{"compound": "Ta2MoCo", "space_group": "Fm-3m, cubic", "method": "EAM (force field)", "lowest q = 0 optical phonon frequency ν_opt (minus sign if imaginary) [cm^-1]": 122.5}
{"compound": "GaAlTe2", "space_group": "P3m1, trigonal", "method": "PBE+D3(BJ)", "lowest q = 0 optical phonon frequency ν_opt (minus sign if imaginary) [cm^-1]": 13.25}